Computed values

When a surface Ru atom (bonded to 6 Al and 4 Ru, and to 2 I and Ti of the adsorbate; 0.4 Å above the adsorbate-free surface's top heavy atom) beside intact adsorbed TiI4 on pristine RuAl(110) (coverage 1.00 per nm²) is calculated with PBEsol ΔSCF on r²SCAN+rVV10 geometries (remark: its lab check passed, but had no case like this; partly dissociated, with a bond stretched by over 18%; at best metastable, as a reacted form is lower), the ruthenium 3d5/2 core-electron binding energy shift (ΔCEBE) from the same level in the substrate is 0.38 eV.